DFT results

| Compound | Symmetry | Functional | Density ρ [g/cm3] | Energy relative to competing phases [meV atom⁻¹] | Atomisation energy per atom [eV/atom] | Density of states at the Fermi energy [per eV per atom] |
|---|---|---|---|---|---|---|
| FeCo<sub>6</sub>Ga<sub>5</sub> | No. 65 | r²SCAN | 9.01 | 20 | 4.12 | 0.31 |
| CePt<sub>3</sub>B | No. 99 | r²SCAN | 14.89 | -68 | 6.41 | 0.48 |